r²SCAN+rVV10 predicts that a film of TiSe2(0001) (P-3m1) on BaTe(100) (Fm-3m) (remark: this method failed a lab check: work of separation) has a work of separation of 0.410 J/m².
r²SCAN+rVV10 predicts that Fm-3m Co2FeAl(100) on F-43m AlSb(100) has a shortest distance across of 2.27 Å and an interface dipole of -0.984 eV.
DFT-r2SCAN gives BeZn2P2 (P42/nmc) a calculated least direct gap of 1.13 eV.
r²SCAN+rVV10 predicts that I-43d Bi4Ge3O12(110) on I-43d Bi4Si3O12(110) has a work of separation of 1.23 J/m², a shortest distance across of 2.17 Å and an interface dipole of 0.0721 eV.